DFT results

[DFT-r2SCAN] Ag6 In2 Mg1 (space group #136): magnetic moment = 0.00 μB/atom
[DFT-r2SCAN] γ-magnesium orthogermanate: magnetic moment = 0.00 μB/atom
[DFT-r2SCAN] Pt4Ag7 (space group Cm): magnetic moment = 0.00 μB/atom
[DFT-r2SCAN] Ag1 Nb1 Rb2 Se4 (space group #70): magnetic moment = 0.00 μB/atom